Calculated properties

zinc-blende AlAs, C_{As}–O_{As}, charge 0, Cs symmetry, local vibrational mode: the 8th highest of 12 found about its light atoms, in a phonon gap; r2SCAN meta-GGA (remark: further local modes may be missing); mode kinetic energy fraction on Al at 1.95 Å from the defect's C 0.19; mode kinetic energy fraction on Al at 2.05 Å from the defect's C 0.11; proportion of the vibrational mode's kinetic energy localised on the oxygen of the defect 0.09; proportion of the vibrational mode's kinetic energy localised on the carbon of the defect 0.09; mode kinetic energy fraction on Al at 2.04 Å from the defect C atom (higher value of 2 such neighbors) 0.08; fractional contribution to the mode's kinetic energy from the smaller contributor of 2 aluminum atoms 2.04 Å from the defect's carbon 0.08
hafnon (HfSiO₄), F_{O}–V_{O}, charge +3, C1 symmetry, atom: the defect's F, with 2 Hf and 2 O as neighbours; PBEsol at r2SCAN's lattice; Einstein wavenumber ν̃_E in the stiffest direction with the remaining atoms held fixed 438 cm⁻¹
SiHCl₃ adsorbed on Ni/Si-terminated NiSi(111) precovered with 0.6 iPr-dad per nm², 1.54 nm² cell, iPr-dad: 1,4-diisopropyl-1,4-diazabutadiene; rev-vdW-DF2; q_Bader(ads) -0.08 e; work function shift upon adsorption 0.25 eV; highest harmonic wavenumber of the adsorbate 2195 cm⁻¹
(0001)-oriented α-Al₂O₃ with its surface hydroxylated to 15.3 bridging OH per nm², Nb atom (bonded to 5 Cl, and to O of the surface) of intact adsorbed NbCl5, θ = 0.73 nm⁻²; r2SCAN on r2SCAN+rVV10 geometries (remark: a bond of the surface opens); ground-state q_Bader(Nb) 2.51 e
C1 N4 Si2 (space group #41), vanadium-on-carbon substitution, Δμi = 0 for all elements, relative to the elemental phases; HSE06 hybrid DFT (remark: a hybrid suits this metal reservoir poorly; not checked against measurements); defect formation energy at the valence band maximum (q = -3) 14.25 eV; defect formation energy at the valence band maximum (q = -4) 20.03 eV
bcc Mo Σ3 (112)[11̄0] coherent twin boundary with Sc at the boundary, substitutional solute on the Mo site, 8.22 atoms nm⁻²; r2SCAN + Landauer transport (remark: this method missed its lab check on pure metals' clean boundaries; the solute hardly binds there; the solute's site lies off the boundary plane; the solute changed the boundary's structure; may not be converged); ΔγGB (specific resistance change from the clean GB) 0.425 fΩ m²; resistance–area product (RA) 1.09 fΩ m²; mean electron reflection probability 56.5 %; areal Landauer conductance 0.5211 ×10¹⁵ S/m²
cassiterite (SnO₂), In_{Sn}–N_{O}, charge +4, C1 symmetry, atom: the defect's N, with 2 O as neighbours; r2SCAN meta-GGA; ∠(O–N–O) 115 °
TiF4 adsorbed on Al-terminated Al3Ti(110) precovered with 17.1 Al per nm², 1.4 nm² cell; RPBE//rev-vdW-DF2 (remark: the same calculation in rev-vdW-DF2 missed its lab check on clean surfaces; it binds differently on the clean surface); change in adsorbate binding energy from the clean surface (positive = weakened, negative = strengthened) 1.31 eV